| crystal | symmetry | theory | result |
|---|---|---|---|
| MgTiN2 | P2/c | r²SCAN | E_form -1.56 eV/atom |
| CuAlSeS | I212121 | r2SCANh | optical permittivity ε_opt 5.96; lowest Γ-point optical vibrational wavenumber 67 cm-1; highest zone-centre phonon wavenumber with the longitudinal-optical (LO) correction 463 cm-1 |
| Tb7Se8 | Fm-3m | r²SCAN | atomic volume 25.3 Å3/atom |
| WTeSe | P-3m1 | r2SCAN+rVV10 | G 23 GPa; Young modulus 58 GPa |
| Ba5OS4 | I4 | rev-vdW-DF2 | E_form -2.28 eV/atom |
| BaLaCuS3 | Pnma | r²SCAN | G 35 GPa; Young modulus 89 GPa |
| Y3IrO | Cmcm | r²SCAN | ratio of the two largest principal plasma energies (smaller/larger) 0.97; flat-surface absorptance averaged over the solar spectrum 50 %; visible light transmittance of a film 10 nm thick 38 %; plasmonic figure of merit −ε′/ε″ at 633 nm 0.00; power reflection coefficient at 633 nm 45 %; 633 nm reflectivity contrast between light polarizations 14 points |
| Hf3Se2 | I4/mmm | r2SCAN+rVV10 | G 51 GPa; Young modulus 124 GPa |
| ZnMnSnO4 | P4_122 | r2SCAN+U | phonon mean free path at 50% cumulative lattice thermal conductivity at 300 K (BTE, r2SCAN+U) 111.4 nm; r2SCAN+U BTE 4ph share of heat-carrying phonon scattering at T = 300 K 6.8 % |
| CaGaP | Cmcm | r²SCAN | atomic volume 22.0 Å3/atom |
| NbNi4Au | F-43m | r²SCAN | net magnetic moment μ 0.00 μB per atom |
| ThTl3 | Pm-3m | r²SCAN | atomic volume 27.7 Å3/atom |
| CuMgSe3 | C2/c | r²SCAN | theoretical bandgap energy 0.00 eV |
| pyroxene CaZnGe2O6 | - | r2SCAN with independent particles and HSE06's gap | Abbe number 47.2; variation of the optical absorption onset with polarisation 0.34 eV; ε∞ (IPA) 3.22; maximum theoretical power conversion efficiency (PCE) of a solar absorber layer 500 nm thick 0.0 %; linear absorption coefficient at a wavelength of 589 nm 0.00 per μm |
| SrGe2O5 | Pbam | r²SCAN | net magnetic moment μ 0.00 μB per atom |
| BaPdS2 | Cmcm | r2SCAN+rVV10 | theoretical direct band gap 0.34 eV |